Calculated properties

PBEsol+U predicts that Nb1 O5 V1 (P4/nmm) (at a pressure of 9 GPa) has a calculated direct gap Eg,dir of 1.853 eV.
PET-MAD-S 1.6 (machine-learned potential) gives Ga1 In1 N2 (Pmc21) a lattice thermal conductivity (κxx + κyy + κzz)/3 at 300 K of 67.77 W m⁻¹ K⁻¹ and an isotopically pure lattice thermal conductivity κ_pure at 300 K, averaged over x, y and z of 70.80 W m⁻¹ K⁻¹.